First-principles data

Crystal  System  Functional  Remark  Result
hydroxylated rutile-type SnO2(110) with 4.7 μ1-OH and 4.7 μ2-OH per nm²  reaction O-[C3H9Si]* + Ru(EtCp)2 → O-Ru(EtCp)* + [C3H9Si]EtCp (Ru(EtCp)2 = bis(ethylcyclopentadienyl)ruthenium) at a full inhibitor layer of (dimethylamino)trimethylsilane (bound by SiMe3(NMe2) + H* → SiC3H9* + C2H7N; 2.3 per nm²), simulation cell cross-section 1.29 nm²  optB88-vdW//r²SCAN+rVV10  not checked against measurements; from a constrained structure, not a true saddle; sensitive to the slab's thickness  transition-state energy referenced to the reactants at infinite separation 4.92 eV; Ea from the adsorbed state 5.61 eV
AlN(0001) with 75% of the surface Al atoms bearing NH2 and 25% bearing NH3  reaction Mo(PhEt)2 → Mo(PhEt)* + PhEt (Mo(PhEt)2 = bis(ethylbenzene)molybdenum), simulation cell cross-section 1.00 nm²  HSE06-D3(BJ)//r²SCAN+rVV10  r2SCAN+rVV10 missed its lab check on barriers; a higher saddle may lie on the way; a lower path may exist; a structure isn't fully relaxed; an unconfirmed saddle; the polar slab has an unscreened field  transition-state energy referenced to the reactants at infinite separation 1.17 eV
clean TiN (100) facet  reaction [C4H10Si]H* + MoCl5 → [C4H10Si]MoCl4* + HCl at a full inhibitor layer of butylsilane (bound by SiH3(nBu) → SiC4H11* + ½ H2; 5.6 per nm²), less one molecule per cell,, simulation cell cross-section 1.78 nm²  r²SCAN+rVV10  not checked against measurements; a lower path may exist; from a constrained structure, not a true saddle; other bonds change too; the true top may be higher  transition-state energy referenced to the reactants at infinite separation 2.02 eV
clean (111) facet of Cu  reaction [C6H6N]* + SiH(NMe2)3 → NMe2* + [C6H6N]SiH(NMe2)2 (SiH(NMe2)3 = tris(dimethylamino)silane) at a full inhibitor layer of aniline (bound by aniline → C6H6N* + ½ H2; 5.4 per nm²), simulation cell cross-section 1.48 nm²  r²SCAN+rVV10  not checked against measurements; a higher saddle may lie on the way; a surface atom is drawn up, over an unknown barrier; an inhibitor lifts off the surface, over an unknown barrier; from a constrained structure, not a true saddle  transition-state energy referenced to the reactants at infinite separation 1.91 eV; Ea from the adsorbed state 2.35 eV
bare Rh(111)  reaction Ru(tmm)(CO)3 → C7H5O3Ru* + H* (by C-H scission; Ru(tmm)(CO)3 = tricarbonyl(trimethylenemethane)ruthenium), 0.99 nm² cell  r²SCAN+rVV10  this method missed its lab check on barriers; other bonds change too; r2SCAN+rVV10's magnetism here may be an artefact  transition-state energy referenced to the reactants at infinite separation -3.52 eV; largest local barrier along the path, from an on-path minimum 0.27 eV
clean (110) facet of W  reaction Hf(NMe2)4 → C8H23HfN4* + H* (by C-H scission; Hf(NMe2)4 = tetrakis(dimethylamido)hafnium) at a full inhibitor layer of acetone (bound by acetone → C3H5O* + ½ H2; 4.7 per nm²), simulation cell cross-section 1.48 nm²  r²SCAN+rVV10  not checked against measurements; an unconfirmed saddle  transition-state energy referenced to the reactants at infinite separation 1.12 eV; Ea from the adsorbed state 1.92 eV; change in transition-state energy on inhibition, inhibited minus uninhibited, most favourable site on each surface 4.74 eV
β-Si3N4(0001) with 6.0 OH and 6.0 NH per nm², carrying the product of O-H* + Mo(NtBu)2(NMe2)2 → O-Mo(NtBu)2(NMe2)* + HNMe2  reaction Mo(NtBu)2(NMe2)* + H2 → MoH(NtBu)2* + HNMe2, simulation cell cross-section 1.50 nm²  ωB97M-V//r²SCAN+rVV10  not checked against measurements; the precursor's own reaction is doubtful; the reference surface relaxed to a lower form; the slab has a lower form  transition-state energy referenced to the reactants at infinite separation 1.48 eV; ΔE, separated reactants → adsorbed products -0.35 eV; reaction energy to the fully separated products, referenced to the separated reactants 0.72 eV; energy required to desorb the gaseous product 1.08 eV
non-crystalline HfO2 with 6.7 surface OH groups per square nanometer  reaction Hf(NEtMe)4 → HfC12H32N4(H)* (in which the surface's O-H bond parts, with what it took from the surface in brackets; Hf(NEtMe)4 = tetrakis(ethylmethylamido)hafnium) at a full inhibitor layer of ethanol (bound by EtOH + OH* → C2H5O* + H2O; 5.9 per nm²), less one molecule per cell,, simulation cell cross-section 1.19 nm²  ωB97M-V//r²SCAN+rVV10  not checked against measurements; an unconfirmed saddle; one patch of a glass that a learned potential made  transition-state energy referenced to the reactants at infinite separation -0.34 eV; change in transition-state energy on inhibition, inhibited minus uninhibited, most favourable site on each surface 1.31 eV
non-crystalline SiO2 with 4.1 surface OH groups per square nanometer  reaction O-[C3H9Si]* + Cu(dmap)2 → O-Cu(dmap)* + [C3H9Si]dmap (Cu(dmap)2 = bis(1-dimethylamino-2-propoxo)copper) at a full inhibitor layer of (dimethylamino)trimethylsilane (bound by SiMe3(NMe2) + H* → SiC3H9* + C2H7N; 2.8 per nm²), simulation cell cross-section 1.45 nm²  r²SCAN+rVV10  not checked against measurements; an unconfirmed saddle; one patch of a glass that a learned potential made; the slab has a lower form  transition-state energy referenced to the reactants at infinite separation 1.67 eV
(0001)-oriented Ru with a (2×2) superstructure of hcp-bound O (one O per four surface Ru atoms)  reaction Ru(tmm)(CO)3 → Ru(tmm)(CO)2* + CO* (Ru(tmm)(CO)3 = tricarbonyl(trimethylenemethane)ruthenium) at a full inhibitor layer of (dimethylamino)trimethylsilane (bound by SiMe3(NMe2) → SiC3H9* + C2H6N*; 1.1 per nm²), simulation cell cross-section 1.76 nm²  rev-vdW-DF2//r²SCAN+rVV10  not checked against measurements; a higher saddle may lie on the way; from a constrained structure, not a true saddle; the inhibitors move aside, over an unknown barrier  transition-state energy referenced to the reactants at infinite separation -1.07 eV; Ea from the adsorbed state 0.46 eV; change in transition-state energy on inhibition, inhibited minus uninhibited, most favourable site on each surface 1.30 eV
dimerized Si(100)-(2×1) slab bearing one OH per dimer along one side of the row and one H per dimer along the other  reaction Si-H* + MoCl5 → Si-Cl* + MoHCl4 at a full inhibitor layer of (dimethylamino)trimethylsilane (bound by SiMe3(NMe2) + H* → SiC3H9* + C2H7N; 3.4 per nm²), less one molecule per cell,, simulation cell cross-section 1.18 nm²  r²SCAN+rVV10  not checked against measurements; an unconfirmed saddle  transition-state energy referenced to the reactants at infinite separation 0.36 eV; change in transition-state energy on inhibition, inhibited minus uninhibited, most favourable site on each surface 0.77 eV
bare amorphous Al2O3  reaction [C6H6N]* + Ru(tmm)(CO)3 → [C6H6N]Ru(tmm)(CO)2* + CO (Ru(tmm)(CO)3 = tricarbonyl(trimethylenemethane)ruthenium) at a full inhibitor layer of aniline (bound by aniline → C6H6N* + H*; 2.7 per nm²), 1.11 nm² cell  rev-vdW-DF2//r²SCAN+rVV10  not checked against measurements; an unconfirmed saddle; one patch of a glass that a learned potential made  transition-state energy referenced to the reactants at infinite separation 1.33 eV; Ea from the adsorbed state 2.20 eV
non-crystalline RuO2 skin on Ru(0001) carrying 3.8 OH groups per nm² (native oxide of ruthenium, modelled)  reaction O-H* + Hf(NMe2)4 → O-Hf(NMe2)3* + HNMe2 (Hf(NMe2)4 = tetrakis(dimethylamido)hafnium) at a full inhibitor layer of bis(dimethylamino)dimethylsilane (bound by SiMe2(NMe2)2 + H* → SiC4H12N* + C2H7N; 1.9 per nm²), less one molecule per cell,, simulation cell cross-section 1.57 nm²  r²SCAN+rVV10  not checked against measurements; from a constrained structure, not a true saddle; its electronic state is in doubt; one patch of a glass that a learned potential made; the products lie above the transition state  transition-state energy referenced to the reactants at infinite separation -3.35 eV; change in transition-state energy on inhibition, inhibited minus uninhibited, most favourable site on each surface -0.02 eV
bare cubic TaN(100), distorted  reaction [C6H6N]* + Ta(NMe2)5 → NMe2* + [C6H6N]Ta(NMe2)4* (Ta(NMe2)5 = pentakis(dimethylamido)tantalum) at a full inhibitor layer of aniline (bound by aniline → C6H6N* + ½ H2; 3.9 per nm²), less one molecule per cell,, simulation cell cross-section 1.54 nm²  optB88-vdW//r²SCAN+rVV10  not checked against measurements; from a constrained structure, not a true saddle; its electronic state is in doubt; the ideal slab's distortion is peculiar to this cell  transition-state energy referenced to the reactants at infinite separation 4.96 eV; Ea from the adsorbed state 6.25 eV
Ge(100)-(2×1):H with one H per dimer atom  reaction Ge-H* + MoOCl4 → Ge-Cl* + MoHOCl3, simulation cell cross-section 1.28 nm²  r²SCAN+rVV10  this method missed its lab check on barriers  transition-state energy referenced to the reactants at infinite separation -0.09 eV
model native oxide of Mo: a-MoO3, 4.1 OH nm⁻²  reaction O-H* + HfCl4 → O-HfCl3* + HCl at a full inhibitor layer of bis(dimethylamino)dimethylsilane (bound by SiMe2(NMe2)2 + H* → SiC4H12N* + C2H7N; 2.0 per nm²), less one molecule per cell,, simulation cell cross-section 1.46 nm²  HSE06-D3(BJ)//r²SCAN+rVV10  not checked against measurements; an unconfirmed saddle; one patch of a glass that a learned potential made  transition-state energy referenced to the reactants at infinite separation -0.55 eV; Ea from the adsorbed state 0.62 eV; change in transition-state energy on inhibition, inhibited minus uninhibited, most favourable site on each surface -0.04 eV